Simulation summary

1. low-density amorphous InGaZnO₄ (5.24 g/cm³), O atom (of a hydroxyl; neighbours Ga at 2.02 Å (which has 5 O), In at 2.06 Å (5 O); H at 0.981 Å; 0.98 Å from the defect) at interstitial H (charge +1; as a hydroxyl; nearest metals Ga at 2.5 Å, Ga at 2.6 Å, Zn at 2.6 Å, In at 2.7 Å and Ga at 2.9 Å), 1 eV broadening, energy scale calibrated to ZnO's measured peak: LAK with a full core hole on r2SCAN geometries (remark: not checked against measurements; a learned potential made the glass) peak cross-section of the O K-edge absorption (the only peak) 1.07 Mb